Calculated properties

DFT (r2SCAN) predicts that Ti10O9 (#12) (remark: the magnetic order is undecided) has a largest site-resolved magnetic moment of 0.22 μ_B, a saturation magnetisation μ_0M_s of 0.05 T, a magnitude of the spin polarisation P at the Fermi energy of 0.00 % and a min(E_non-FM) − E_FM of 2 meV per magnetic atom.
DFT (r2SCAN) gives Mo2IrO6 (#136) a largest site-resolved magnetic moment of 0.29 μ_B, a saturation magnetisation μ_0M_s of 0.12 T, a magnitude of the spin polarisation P at the Fermi energy of 96 % and a min(E_non-FM) − E_FM of 6 meV per magnetic atom.
r²SCAN+U gives Ta2Ni2Mg2O9 (#60) a largest site-resolved magnetic moment of 1.69 μ_B and a min(E_non-FM) − E_FM of -2 meV per magnetic atom.
DFT (r2SCAN) predicts that Pt4NiCo (#156) (remark: the magnetic order is undecided) has a largest site-resolved magnetic moment of 2.18 μ_B, a saturation magnetisation μ_0M_s of 0.00 T, a magnitude of the spin polarisation P at the Fermi energy of 0.00 % and a min(E_non-FM) − E_FM of -1 meV per magnetic atom.
DFT (r2SCAN) predicts that VW8O25 (P2) (remark: the magnetic order is undecided) has a largest site-resolved magnetic moment of 0.75 μ_B, a saturation magnetisation μ_0M_s of 0.03 T, a magnitude of the spin polarisation P at the Fermi energy of 31 % and a min(E_non-FM) − E_FM of -1 meV per magnetic atom.
DFT (r2SCAN) gives Ti2Mo3N6 (P63/mcm) (remark: the magnetic order is undecided) a largest site-resolved magnetic moment of 0.20 μ_B, a saturation magnetisation μ_0M_s of 0.08 T, a magnitude of the spin polarisation P at the Fermi energy of 24 % and a min(E_non-FM) − E_FM of 1 meV per magnetic atom.
DFT (r2SCAN) gives Hf3Sc3C5 (#12) (remark: the magnetic order is undecided) a largest site-resolved magnetic moment of 0.03 μ_B, a saturation magnetisation μ_0M_s of 0.07 T and a magnitude of the spin polarisation P at the Fermi energy of 14 %.
When MnNiZnO4 (spinel, Fd-3m) is measured, the saturation moment per atom is 0.124 μB. r²SCAN+U predicts that MnNiZnO4 (#74) has a largest site-resolved magnetic moment of 2.64 μ_B, a saturation magnetisation μ_0M_s of 0.16 T and a min(E_non-FM) − E_FM of -34 meV per magnetic atom.
PBE0 predicts that Mg7CuCa24O32 (#69) (remark: the magnetic order is undecided) has a largest site-resolved magnetic moment of 0.74 μ_B and a saturation magnetisation μ_0M_s of 0.01 T.
DFT (r2SCAN) gives Mg14CuGdSe16 (#42) (remark: the magnetic order is undecided) a largest site-resolved magnetic moment of 6.97 μ_B, a saturation magnetisation μ_0M_s of 0.12 T and a min(E_non-FM) − E_FM of -0.4 meV per magnetic atom.
r²SCAN+U gives MnMg7O8 (#225) a largest site-resolved magnetic moment of 4.21 μ_B, a saturation magnetisation μ_0M_s of 0.00 T and a min(E_non-FM) − E_FM of -2 meV per magnetic atom.
r²SCAN+U predicts that NiAl2SiO6 (R3) has a largest site-resolved magnetic moment of 1.68 μ_B, a saturation magnetisation μ_0M_s of 0.00 T and a min(E_non-FM) − E_FM of -1 meV per magnetic atom.
DFT (r2SCAN) predicts that ordered Mn2Ga0.5Al2.5 (#12) has a largest site-resolved magnetic moment of 3.04 μ_B, a saturation magnetisation μ_0M_s of 0.89 T, a magnitude of the spin polarisation P at the Fermi energy of 18 % and a min(E_non-FM) − E_FM of 24 meV per magnetic atom.
r²SCAN+U+rVV10 gives Cu7La10O22 (#65) a largest site-resolved magnetic moment of 0.61 μ_B, a saturation magnetisation μ_0M_s of 0.00 T and a min(E_non-FM) − E_FM of -127 meV per magnetic atom.
In the lab, Cu3YBa2O6 (P4/mmm) shows an ordered moment of 0.64 μB (for Cu, low temperature, neutron diffraction). r²SCAN+U predicts that tetragonal Cu3YBa2O6 has a largest site-resolved magnetic moment of 0.59 μ_B, a saturation magnetisation μ_0M_s of 0.00 T and a min(E_non-FM) − E_FM of -173 meV per magnetic atom.
DFT (r2SCAN) predicts that Ni4Ta3Si2 (#63) has a largest site-resolved magnetic moment of 0.51 μ_B, a saturation magnetisation μ_0M_s of 0.28 T, a magnitude of the spin polarisation P at the Fermi energy of 20 % and a min(E_non-FM) − E_FM of 14 meV per magnetic atom.